compound  space group  system  theory  volume per atom [Å³ per atom]
ordered Cs0.25K0.25Rb0.5MgP  I4mm  +2% biaxial strain in the (100) plane  LDA  26.5